Simulation summary

Crystal; Case; Method; Remark; Mean reaction energy between zero coverage and this coverage [eV]
Ge(110):H (1 ML H on the top Ge atoms) after adsorption of 0.7 O per nm²; reaction O(g) → O(surface), 1.36 nm² supercell; rev-vdW-DF2//r2SCAN+rVV10; r2SCAN+rVV10 missed its lab check on metals; -5.60